DFT results

Calculations on Mg₅Cd₃InSe₉ (space group P1, No. 1) with HSEsol yield a volume of 27.0 Å³/atom.